Calculated properties

With ωB97X-D3(BJ), we obtain for the transition state of the gas-phase reaction Hf(MeCp)2(CH3)2 + Si(O)(OSiH3)2 → Hf(OSi(OSiH3)2(cyclo[C(CH3)CHCHCHCH]))(MeCp)(CH3)2 (singlet path; second reactant: a molecular model of a silanone, which is an Si=O; surface modeled: silica) a r(Hf–C) for the bond being broken of 2.50 Å, a Hf-C Mayer bond order (breaking bond) of 1.49, an incipient Hf–O bond distance of 2.27 Å, a MBO(Hf···O) for the bond being formed of 0.36, an incipient Si–C bond distance of 2.82 Å and a MBO(Si···C) for the bond being formed of 0.17.

Calculations on the reactant complex of the gas-phase reaction Hf(CH3)2Cp2 + Si(OH)3(Si(OH)3) → Hf(Si(OH)3)(CH3)2Cp + Si(OH)3(cyclo[CHCHCHCHCH]) (singlet; second reactant: a molecular model of an oxygen vacancy, which is an Si-Si bond; surface modeled: silica) with ωB97X-D3(BJ) yield a r_Hf–C (bond cleaved in the reaction) of 2.49 Å, a Mayer bond order of the reaction's scissile Hf–C bond of 1.76, a length of the Si-Si bond cleaved in the reaction of 2.32 Å, a Mayer bond order of the silicon–silicon bond that breaks during the reaction of 0.89, a r_Hf–Si (bond formed during the reaction) of 4.94 Å and a Mayer bond order of the Hf–Si bond formed in the reaction of 0.00.